Calculated properties

WC gives GaAlAgLiS4 (I-4, #82) (remark: doubtful: it includes the strain energy of another functional's geometry) a mixing enthalpy with respect to I-4 LiAgAl2S4 and I-4 LiAgGa2S4 of 2.730 meV/atom.